Simulation summary

1. CH3CH2NHCH3 adsorbed on Ni(111): r²SCAN+rVV10//rev-vdW-DF2 (remark: the same calculation in rev-vdW-DF2 missed its lab check) E_ads (negative if bound) -1.34 eV, ΔEf (vs. CH₄(g), NH₃(g), H₂(g)) 1.39 eV
2. MoCl₅/Ir(111), clean surface, coverage 0.98 per nm², intact: rev-vdW-DF2 (remark: the same calculation in r2SCAN+rVV10 missed its lab check) adsorption energy E_ads (negative = exothermic) -3.60 eV
3. toluene adsorbed on α-cristobalite SiO2(101) with 4.9 single silanols per nm², coverage 0.61 per nm², intact: HSE06-D3//r²SCAN+rVV10 (remark: the same calculation in r2SCAN+rVV10 missed its lab check) adsorption energy E_ads (negative = exothermic) -0.71 eV
4. SiH(NMe2)3 adsorbed on Ru(0001), with a quarter layer of O in hcp hollows (2×2), coverage 0.99 per nm², intact: r²SCAN+rVV10 in VASP (remark: not checked against measurements; at best metastable, as a reacted form is lower in r2SCAN+rVV10) adsorption energy E_ads (negative = exothermic) -1.89 eV
5. Mo(NMe2)4 adsorbed on Si0.5Ge0.5(100)-(2×1), with one H on each dimer atom, coverage 0.82 per nm², intact: rev-vdW-DF2//r²SCAN+rVV10 (remark: not checked against measurements; the gap nearly closes, so it's sensitive to the cell and method; one random arrangement of the alloy) adsorption energy E_ads (negative = exothermic) -0.68 eV
6. Mo(NMe2)4 adsorbed on amorphous HfO2 with 6.7 OH per nm², coverage 0.84 per nm², intact: ωB97M-V//r²SCAN+rVV10 (remark: not checked against measurements; one small patch, and a learned potential made the glass; at best metastable, as a reacted form is lower in r2SCAN+rVV10) adsorption energy E_ads (negative = exothermic) -1.66 eV
7. Hf(NEt2)4 adsorbed on amorphous Si3N4 with 4.3 NH2 and 4.3 NH per nm², coverage 0.43 per nm², intact: HSE06-D3//r²SCAN+rVV10 (remark: not checked against measurements; one small patch, and a learned potential made the glass; the surface is metastable, as it has a lower form) adsorption energy E_ads (negative = exothermic) -1.26 eV
8. HfCl₄/Si(110):H, with each top-layer Si bonded to a single H, coverage 0.80 per nm², intact: r²SCAN+rVV10 (remark: not checked against measurements) adsorption energy E_ads (negative = exothermic) -0.37 eV
9. 1,2,4-triazole adsorbed on hydroxylated α-Al2O3(0001), with 15.3 bridging OH per nm², coverage 0.73 per nm², intact: rev-vdW-DF2//r²SCAN+rVV10 (remark: not checked against measurements) adsorption energy E_ads (negative = exothermic) -0.82 eV
10. TiCl4 adsorbed on bare GaP(110), coverage 0.80 per nm², intact: ωB97M-V//r²SCAN+rVV10 (remark: the same calculation in r2SCAN+rVV10 missed its lab check) adsorption energy E_ads (negative = exothermic) -1.11 eV
11. Mo(CO)₆ on H-precovered Mo(110) (4.6 H/nm²), 1.75 nm² cell: optB88-vdW//rev-vdW-DF2 (remark: the same calculation in rev-vdW-DF2 missed its lab check on clean surfaces) E_ads (negative if bound) -4.42 eV, coverage-induced change in adsorption energy from the clean surface (positive if weaker) -0.01 eV
12. SiMe3(NMe2) adsorbed on bare Co(0001), coverage 1.19 per nm², intact: rev-vdW-DF2 (remark: the same calculation in r2SCAN+rVV10 missed its lab check) adsorption energy E_ads (negative = exothermic) -0.86 eV